Calculated properties

## trigonal BaNbO$_8$P$_2$ (space group P$\bar{3}$m1)
OFR2 results
density of states within about 0.4 eV of the Fermi level: 0.384 states/eV per atom

## rhombohedral Ta$_5$W$_2$ intermetallic (space group R$\bar{3}$m), neutral tantalum on the tungsten site (Ta$_{W}$), calculated in a cell of 28 atoms
r²SCAN results
mean outward shift of the defect site's first shell of neighbours: 0.035 Å
largest shift of a host atom: 0.059 Å

## trigonal zirconium palladium arsenide ZrPdAs (space group P31m)
GGA-PBEsol results
remark: doubtful: the average over energy may be far from the value at the Fermi level itself, and can even change the other way
density of states within about 0.4 eV of the Fermi level: 0.586 states/eV per atom

## Cs6Pt3CP5 (space group P1), far pair
GGA-PBEsol results
interaction energy of the pair (negative for attraction): -0.172 eV

## monoclinic manganese gallium oxide MnGa$_2$O$_4$(110) (space group C2/m), 5.7 Å thick layer
r²SCAN results
remark: not the ground state
surface energy: 0.9 J/m2

## cubic manganese rhodium boride Mn$_2$Rh$_6$B (space group Fm$\bar{3}$m), neutral interstitial hydrogen (H$_{i}$), calculated in a cell of 36 atoms
HISS results
density of states within about 0.4 eV of the Fermi level: 0.473 states/eV per atom
spin polarisation near the Fermi level: 0.41 %
net spin moment of the cell: 40.06 μB

## trigonal Cd$_4$Mg$_2$Se$_5$Te (space group P3m1), zinc substituting for magnesium (Zn$_{Mg}$) (next to 3 Se and 1 Te), site fraction 1/8
GGA-PBEsol results
substitution energy: 1.2 eV

## monoclinic lanthanum yttrium rhodium germanide LaYRh$_2$Ge$_4$ (space group C2/m), neutral vacant rhodium site (Va$_{Rh}$), supercell size: 32 atoms, reference: pure elements
PET-MAD-S 1.6 (machine-learned potential) results
formation energy: 2.2 eV

## Ca2SnO4 (space group Imma)
SCAN results
calculated widest gap near the Fermi level: 2.562 eV
calculated gap between filled and empty levels: 2.562 eV
experiment: Ca2SnO4 (Pbam): band gap = 5.05 eV

## monoclinic sodium thallium cadmium telluride NaTlCdTe$_2$ (space group C2/m), neutral interstitial lithium (Li$_{i}$), calculated in a cell of 30 atoms
HSE results
remark: doubtful: the k-mesh, or the interpolation on it, may be too coarse
calculated widest gap near the Fermi level: 1.556 eV

## Pt4Cu2Al9 (space group P3m1), Ga substituting for Al (site 6 of 9), 1 in 27
r2SCAN+SOC results
remark: doubtful: it includes the strain energy of another functional's geometry
substitution energy: 0.5 eV

## Pt2AgTe3 (space group P-3m1)
GGA-PBEsol results
elastic constant C33: 73.02 GPa
elastic constant C44: 21.47 GPa
Poisson's ratio (Hill average): 0.346
longitudinal speed of sound in a polycrystal: 2.972 km/s
transverse speed of sound in a polycrystal: 1.442 km/s
elastic Debye temperature: 169.1 K